{"formula": "H3PO4 attack on a SiF3-OSiH3 cluster representing SiO2 with Si–O bond rupture in aqueous medium", "case": "with 1 more explicit water and 1 M etchant, adduct-forming associative path", "xc": "ωB97M-V/SMD//B3LYP-D4", "remark": "this method missed its lab check; in ωB97M-V/SMD it lies below a neighboring minimum, so is no barrier from that side", "Gibbs energy of the first transition state relative to the separated reactants (Si-O forms, 25 °C) [kJ/mol]": 21.9, "Gibbs energy of the third transition state relative to the separated reactants (H transfer, 25 °C) [kJ/mol]": 30.2}
{"formula": "the transition state for diffusion of S into the Si-terminated hexagonal MoSi2(10-11) surface", "case": "1.4 S atoms/nm², between its most stable site on the surface and that up to 2.15 Å deep", "xc": "rev-vdW-DF2", "remark": "the saddle leads to a state with a displaced host atom", "largest displacement of a host atom [Å]": 1.69, "strain energy of the host lattice [eV]": 3.79}
{"formula": "luzonite Ga3AlAs4", "sg": "P-43m", "case": "Mo on Ga's site, an ordered alloy", "xc": "r2SCAN", "remark": "this charge state isn't settled", "distance from the Mo atom to its nearest neighbour, As (charge 0) [Å]": 2.47, "displacement of the Mo atom from the lattice site (charge 0) [Å]": 0.01}
{"formula": "Ge(100)-(2×1)-H with H–Ge–Ge–H dimers, after uptake of 0.8 O per nm²", "case": "removal of one surface atom as Ge(g), simulation cell with a 1.28 nm² cross-section parallel to the surface", "xc": "r2SCAN+rVV10", "remark": "not checked against measurements; an upper bound", "removal energy (at the easiest site found, with any ligands taken from the surface) [eV]": 5.36}
{"formula": "hydroxylated monoclinic ZrO2(-111), with 4.5 bridging OH per nm²", "case": "Zr atom (bonded to 3 N and 2 C, and to 2 O of the surface) of intact adsorbed ZrCp(NMe2)3, coverage 0.75 per nm²", "xc": "r2SCAN ΔSCF on r2SCAN+rVV10 geometries", "remark": "its lab check passed, but had no case like this; partly dissociated, with a bond stretched by over 18%; its calibration, in a metal, may not carry over; a bond of the surface opens; less sure for a transition metal in a compound", "core-level Zr 3d5/2 binding energy (from the vacuum level of the adsorbate-free surface, calibrated to one measured line) [eV]": 185.69}
{"formula": "non-crystalline silicon oxycarbide containing 9 atom % C but no H (simulation cell Si42C10O64)", "case": "reaction Si-C + CH3OH → Si-OCH3 + H-C of one molecule with one Si-C bond, at one 1.93 Å bond picked as typical, with the attacked Si bonded to 2 O and 2 C, and the leaving C to 4 Si at angles of 109°, 113° and 117° to the bond, at the transition state", "xc": "r2SCAN+rVV10", "remark": "the glass is a bond-switching model", "Bader charge of the attacked Si [e]": 3.02, "Bader charge of the leaving C [e]": -2.53, "Bader charge of the molecule's O [e]": -1.29, "Bader charge of the transferred H [e]": 0.40}
{"formula": "Si22C22O33H66 supercell representing low-k OSG (SiCOH) with one terminal methyl per Si", "case": "reaction Si-O + CH3OH → Si-OCH3 + H-O of one molecule with one Si-O bond, in the product, at one 1.63 Å Si–O bond picked for a low product, with the attacked Si bonded to 4 O, and the leaving O to 2 Si at 128° to the bond", "xc": "r2SCAN+rVV10", "remark": "the glass is a bond-switching model", "Bader charge of the attacked Si [e]": 3.26, "Bader charge of the leaving O [e]": -1.48, "Bader charge of the molecule's O [e]": -1.40, "Bader charge of the transferred H [e]": 0.66}
{"formula": "amorphous 5:1:3 indium-gallium-zinc oxide", "case": "In atom (bonded to 6 O; 3.31 Å from the defect) at an O vacancy (charge +2; the missing O was bonded to 2 In and 2 Zn; nearest metals In at 2.1 Å, Zn at 2.4 Å, In at 2.5 Å, Zn at 2.7 Å and Zn at 2.9 Å)", "xc": "HSE06 on r2SCAN geometries", "remark": "such values missed their lab check, which had only other elements; a learned potential made the glass; includes a lasting rearrangement of the glass", "quadrupole coupling C_Q of ¹¹⁵In [MHz]": -180}
{"formula": "amorphous In-Ga oxide (In:Ga = 3:1)", "case": "O atom (bonded to 3 In and 1 Ga at 1.94 to 2.29 Å), defect-free, quenched sample 6", "xc": "HSE06 on r2SCAN geometries", "remark": "such values missed their lab check; a learned potential made the glass", "quadrupole coupling C_Q of ¹⁷O [MHz]": -1.72}
{"formula": "α-quartz SiO2", "case": "defect pair of a Ge substitutional on Si and F in an interstitial position (Ge_Si–F_i), ground-state configuration in each charge state", "xc": "HSE06", "remark": "the supercell may bias an open shell's anisotropy; not checked against measurements", "lowest principal value of the elastic dipole (positive if it expands the crystal) (charge 0) [eV]": -1.4, "middle principal value of the elastic dipole (positive if it expands the crystal) (charge 0) [eV]": 0.4, "highest principal value of the elastic dipole (positive if it expands the crystal) (charge 0) [eV]": 10.7}
{"formula": "Al3 Ga1 P4", "sg": "P-43m", "case": "Sn substitutional on P (SnP), alloy with ordered site occupancies, growth conditions best suited to forming the defect, μ_Sn − μ_Sn(elemental) = 0 eV, μ_P − μ_P(elemental) = -1.05 eV", "xc": "r2SCAN with HSE06 band edges", "remark": "the defect may not keep this charge in a larger cell; an unsure finite-size correction; not checked against measurements", "formation energy with Fermi level at valence band top (charge +3) [eV]": 1.97}
{"formula": "a single Cu adatom on Pt(100)", "xc": "r2SCAN+rVV10", "energy change on exchange with a surface atom [eV]": 0.435}
{"formula": "bare Ag(111)", "case": "C atom (in C2H5; bonded to 3 H and C) of the adsorbed product of the step ZnEt2 → ZnEt* + Et*, coverage 0.87 per nm²", "xc": "r2SCAN on r2SCAN+rVV10 geometries", "remark": "the product may have lower forms", "Bader charge of C (ground state) [e]": -0.01, "Bader charge of C (with the core hole, counting its charge) [e]": -1.12, "adsorbate's gain of Bader electrons with the core hole (which overstates the charge transfer)": 0.56}
{"formula": "clean Si(001)-2×1, with its top layer of As", "case": "neutral S atom on Si's site, 2.36 nm² cell", "xc": "HSE06-D3(BJ)//r2SCAN+rVV10", "remark": "r2SCAN+rVV10 missed its lab check; its electronic state is in doubt; may include the trapping of the dopant's carrier", "segregation energy from the ninth atomic layer to the fourth atomic layer (under a dimer row) (negative if favourable) [eV]": -0.10, "segregation energy from the ninth atomic layer to the sixth atomic layer (negative if favourable) [eV]": -0.05}
{"formula": "one Ar atom on free-standing monolayer 1H-WS2 with a vacancy of one W and three of its S neighbours (cut from the upper face)", "xc": "HSE06-D3(BJ) on r2SCAN+rVV10 geometries", "remark": "r2SCAN+rVV10 missed its lab check on the few such cases measured; the defect has reconstructed, with an atom moved to another site", "adsorption energy (in its physisorption well on the upper side, negative if bound) [eV]": -0.194, "energy relative to the free gas (in its well within the opening) [eV]": -0.183}
{"formula": "amorphous In-Ga mixed oxide with a molar In-to-Ga ratio of 1:2", "case": "Ga atom (bonded to 4 O at 1.78 to 1.91 Å), pristine, quenched model 8", "xc": "r2SCAN", "remark": "such values missed their lab check; a learned potential made the glass", "quadrupole coupling C_Q of ⁷¹Ga [MHz]": 17.9, "field-gradient asymmetry η": 0.73}